When a neutral hydrogen interstitial defect (H_i) in Pt4PdCu4 (#139) (supercell size: 27 atoms) is calculated with AM05, the density of states within about 0.4 eV of the Fermi level is 0.764 states/eV per atom.

We ran LDA (VWN) on AgAuSn8 (#21) and found that its calculated band gap is 0.00 eV.

When IrNiSe4 (#12) is calculated with r2SCAN+D3(BJ), the density of states within about 0.4 eV of the Fermi level is 0.411 states/eV per atom.

When Lu8O8H7F (R3m) is calculated with HSE06, the mean electron effective mass is 0.85 m_e.

We ran HSE06 on a (110) slab of Mg2Sc2MnS6 (#12) (10.4 Å thick film) and found that its electron affinity is 3.48 eV.

We ran HSE06 on a neutral vacancy on the scandium sublattice (VSc) in ScIrRh6 (#225) (supercell size: 32 atoms) and found that its density of states within about 0.4 eV of the Fermi level is 0.664 states/eV per atom.

When the (001) surface of ScCuSe2 (C2/m) (11.7 Å film) is calculated with HSE06, the ionization energy is 5.32 eV.

When substitutional copper on the nickel site (CuNi) in UNi2P2 (#139) (site fraction 1/10) is calculated with HISS, the density of states within about 0.4 eV of the Fermi level is 0.324 states/eV per atom, the spin polarisation near the Fermi level is 8.62 %, the net spin moment of the cell is 12.94 μB and the largest spin moment on one atom is 2.030 μB.